crystal & space group & system & method & remark & result \\
\hline
tetragonal Li2 Sr3 & #136 & relaxed using the r2SCAN functional & DFT (PBEsol) & the structure isn't fully relaxed & product ρλ of resistivity and mean free path (constant mean free path, along a) 35.6 ×10⁻¹⁶ Ω m²; product ρλ of resistivity and mean free path (constant mean free path, along c) 35.6 ×10⁻¹⁶ Ω m²; product ρλ of resistivity and mean free path (constant mean free path, from the conductivity's mean over directions) 35.6 ×10⁻¹⁶ Ω m² \\
rutile IrO₂ & - & relaxed using the r2SCAN functional & LAK & - & product ρλ of resistivity and mean free path (constant mean free path, along a) 10.6 ×10⁻¹⁶ Ω m²; product ρλ of resistivity and mean free path (constant mean free path, along c) 16.2 ×10⁻¹⁶ Ω m²; product ρλ of resistivity and mean free path (constant mean free path, from the conductivity's mean over directions) 12.0 ×10⁻¹⁶ Ω m² \\
orthorhombic Ni2 P4 Sr1 & #70 & structure optimized with r2SCAN, axes chosen so that c > b > a & r2SCAN meta-GGA & - & product ρλ of resistivity and mean free path (constant mean free path, along a) 28.0 ×10⁻¹⁶ Ω m²; product ρλ of resistivity and mean free path (constant mean free path, along b) 17.9 ×10⁻¹⁶ Ω m²; product ρλ of resistivity and mean free path (constant mean free path, along c) 32.7 ×10⁻¹⁶ Ω m²; product ρλ of resistivity and mean free path (constant mean free path, from the conductivity's mean over directions) 24.5 ×10⁻¹⁶ Ω m² \\
tetragonal Se1 Ta2 & #129 & relaxed using the r2SCAN functional & HSE06 hybrid DFT & without dispersion, so weakly bound layers or chains may lie too far apart & product ρλ of resistivity and mean free path (constant mean free path, along a) 17.9 ×10⁻¹⁶ Ω m²; product ρλ of resistivity and mean free path (constant mean free path, along c) 41.3 ×10⁻¹⁶ Ω m²; product ρλ of resistivity and mean free path (constant mean free path, from the conductivity's mean over directions) 22.1 ×10⁻¹⁶ Ω m² \\
orthorhombic As1 Pb2 Pd3 & #36 & DFT structure at the r2SCAN level, a axis longest and c shortest & LAK & - & product ρλ of resistivity and mean free path (constant mean free path, along a) 25.9 ×10⁻¹⁶ Ω m²; product ρλ of resistivity and mean free path (constant mean free path, along b) 23.4 ×10⁻¹⁶ Ω m²; product ρλ of resistivity and mean free path (constant mean free path, along c) 22.7 ×10⁻¹⁶ Ω m²; product ρλ of resistivity and mean free path (constant mean free path, from the conductivity's mean over directions) 23.9 ×10⁻¹⁶ Ω m² \\
orthorhombic Ni2 Sc3 Si3 & #63 & structure optimized with r2SCAN, axes chosen so that c > b > a & DFT (PBEsol) & - & product ρλ of resistivity and mean free path (constant mean free path, along a) 22.0 ×10⁻¹⁶ Ω m²; product ρλ of resistivity and mean free path (constant mean free path, along b) 23.0 ×10⁻¹⁶ Ω m²; product ρλ of resistivity and mean free path (constant mean free path, along c) 39.3 ×10⁻¹⁶ Ω m²; product ρλ of resistivity and mean free path (constant mean free path, from the conductivity's mean over directions) 26.2 ×10⁻¹⁶ Ω m² \\
Ni4B3 & C2/c & r2SCAN structure, axes b < a < c & DFT (PBEsol) & - & product ρλ of resistivity and mean free path (constant mean free path, from the conductivity's mean over directions) 16.1 ×10⁻¹⁶ Ω m² \\
C15 LaIr₂ & - & relaxed using the r2SCAN functional & r2SCAN meta-GGA & - & product ρλ of resistivity and mean free path (constant mean free path) 31.0 ×10⁻¹⁶ Ω m² \\
tetragonal As4 Ta5 & #87 & relaxed using the r2SCAN functional & r2SCAN meta-GGA & - & product ρλ of resistivity and mean free path (constant mean free path, along a) 42.3 ×10⁻¹⁶ Ω m²; product ρλ of resistivity and mean free path (constant mean free path, along c) 19.6 ×10⁻¹⁶ Ω m²; product ρλ of resistivity and mean free path (constant mean free path, from the conductivity's mean over directions) 30.5 ×10⁻¹⁶ Ω m² \\
SrCu & P63/mmc & r2SCAN structure & r2SCAN+SOC & without dispersion, so weakly bound layers or chains may lie too far apart & product ρλ of resistivity and mean free path (constant mean free path, along a) 19.9 ×10⁻¹⁶ Ω m²; product ρλ of resistivity and mean free path (constant mean free path, along c) 19.7 ×10⁻¹⁶ Ω m²; product ρλ of resistivity and mean free path (constant mean free path, from the conductivity's mean over directions) 19.8 ×10⁻¹⁶ Ω m² \\
orthorhombic Rh3 Si2 Y1 & #74 & relaxed using the r2SCAN functional, c the shortest axis and b the longest & r2SCAN+SOC & - & product ρλ of resistivity and mean free path (constant mean free path, along a) 21.2 ×10⁻¹⁶ Ω m²; product ρλ of resistivity and mean free path (constant mean free path, along b) 60.5 ×10⁻¹⁶ Ω m²; product ρλ of resistivity and mean free path (constant mean free path, along c) 61.6 ×10⁻¹⁶ Ω m²; product ρλ of resistivity and mean free path (constant mean free path, from the conductivity's mean over directions) 37.5 ×10⁻¹⁶ Ω m² \\
SnTaS2 & P63/mmc & r2SCAN structure & r2SCAN meta-GGA & - & product ρλ of resistivity and mean free path (constant mean free path, along a) 18.7 ×10⁻¹⁶ Ω m²; product ρλ of resistivity and mean free path (constant mean free path, along c) 63.1 ×10⁻¹⁶ Ω m²; product ρλ of resistivity and mean free path (constant mean free path, from the conductivity's mean over directions) 24.4 ×10⁻¹⁶ Ω m² \\
bcc Ca & - & - & r2SCAN+SOC & not checked against measurements; the lattice has imaginary phonons at 295 K in one or more functionals & product ρλ of resistivity and mean free path (constant mean free path) 11.0 ×10⁻¹⁶ Ω m² \\
tetragonal Al4 La1 & #139 & relaxed using the r2SCAN functional & r2SCAN meta-GGA & - & product ρλ of resistivity and mean free path (constant mean free path, along a) 15.0 ×10⁻¹⁶ Ω m²; product ρλ of resistivity and mean free path (constant mean free path, along c) 10.9 ×10⁻¹⁶ Ω m²; product ρλ of resistivity and mean free path (constant mean free path, from the conductivity's mean over directions) 13.3 ×10⁻¹⁶ Ω m² \\
hexagonal Ga2 Mg1 & #194 & relaxed using the r2SCAN functional & DFT (PBEsol) & - & product ρλ of resistivity and mean free path (constant mean free path, along a) 12.9 ×10⁻¹⁶ Ω m²; product ρλ of resistivity and mean free path (constant mean free path, along c) 17.9 ×10⁻¹⁶ Ω m²; product ρλ of resistivity and mean free path (constant mean free path, from the conductivity's mean over directions) 14.2 ×10⁻¹⁶ Ω m² \\
orthorhombic Ni1 Si1 Zr1 & #62 & r2SCAN-optimized geometry with lattice parameters b < a < c & r2SCAN+SOC & - & product ρλ of resistivity and mean free path (constant mean free path, along a) 127 ×10⁻¹⁶ Ω m²; product ρλ of resistivity and mean free path (constant mean free path, along b) 74.8 ×10⁻¹⁶ Ω m²; product ρλ of resistivity and mean free path (constant mean free path, along c) 90.2 ×10⁻¹⁶ Ω m²; product ρλ of resistivity and mean free path (constant mean free path, from the conductivity's mean over directions) 92.9 ×10⁻¹⁶ Ω m² \\